Calculated properties

An inhibitor layer of hexanethiol (bound by HexSH + OH* → C6H13S* + H2O) on amorphous SiO₂ with 4.1 OH per 100 Å² of surface (supercell area of 1.45 nm²) was studied in optB88-vdW//r2SCAN+rVV10 (remark: r2SCAN+rVV10 missed its lab check on layers' densities and losses; one patch of a glass that a learned potential made; the full layer is unfavourable at 200 °C and 100 Pa; the slab has a lower form; this layer may not form), where its incremental reaction energy per molecule from 2.8 to 3.4 molecules per nm² equals 0.09 eV and its incremental reaction energy per molecule from 3.4 to 4.1 molecules per nm² equals 0.84 eV.

An ordered monolayer of the thiol C12H23F3S (R-SH → RS* + H*, R = 12,12,12-trifluorododecyl, H* on a surface anion) on alpha-phase Al₂O₃ with a clean exposed (0001) plane was studied in r2SCAN+rVV10 on rev-vdW-DF2 geometries (remark: not checked against measurements; a small difference, which magnifies errors; at one density or more, includes a rearrangement of the surface; at one density or more, a surface atom has sunk, which raises the work function, and another form may be as low), where its differential reaction energy per molecule from 3.41 to 3.83 molecules/nm² (negative = favorable) equals -2.2 eV.

Within optB88-vdW on rev-vdW-DF2 geometries, an ordered monolayer of the phosphonic acid C11H25O3P (R-PO(OH)2 → RPO3H* + ½ H2, R = undecyl) on pristine (0001) facet of Ru (remark: not checked against measurements; a small difference, which magnifies errors) is found to have a differential reaction energy per molecule from 3.17 to 3.97 molecules/nm² (negative = favorable) of -3.8 eV and a differential reaction energy per molecule from 3.97 to 4.54 molecules/nm² (negative = favorable) of -3.8 eV.

Within rev-vdW-DF2, an ordered monolayer of the phosphonic acid C18H39O3P (R-PO(OH)2 → RPO3* + H2, R = octadecyl) on pristine (110) facet of W (remark: not checked against measurements; a small difference, which magnifies errors) is found to have a differential reaction energy per molecule from 3.54 to 4.04 molecules/nm² (negative = favorable) of -4.9 eV and a differential reaction energy per molecule from 4.04 to 4.72 molecules/nm² (negative = favorable) of -5.4 eV.